First-principles data

Crystal & Case & Functional & Remark & Result \\
\hline
vacuum-separated Hf$_{0.5}$Zr$_{0.5}$O$_{2}$ (100) slab containing 8 cation planes and constructed from the tetragonal structure (space group P42/nmc) & Miller indices referred to a 3.6 × 3.6 × 5.2 Å cell, alternating Hf and Zr planes, 2 H$_{2}$O adsorbed per 37 Å² cell on each surface & LDA on r2SCAN+rVV10 geometries & the same calculation in r2SCAN+rVV10 missed its lab check; the bare film is only metastable & binding energy per adsorbed H$_{2}$O relative to the pristine film (negative for favorable binding) -2.100 eV \\
vacuum-separated ZrO$_{2}$ (110) slab containing 6 cation planes and constructed from the tetragonal structure (space group P42/nmc) & hkl in the 3.6 × 3.6 × 5.2 Å cell setting, NH-for-O substitution at 2 per 26 Å² on each face & PBEsol on r2SCAN+rVV10 geometries & not checked against measurements; the bare film is only metastable; it may have no barrier to the lower form; only metastable & formation energy per NH replacing one O of the pristine slab, using NH$_{3}$ and producing H$_{2}$O (negative if favorable) 0.800 eV \\
a free-standing (010) film of 6 cation layers cut from polar orthorhombic (Pca21) HfO2 & polar axis c, with 1 NH3 taken up on each face per 26 Å² cell & LDA on r2SCAN+rVV10 geometries & not checked against measurements; the bare film is only metastable & binding energy per adsorbed NH$_{3}$ relative to the pristine film (negative for favorable binding) -1.965 eV \\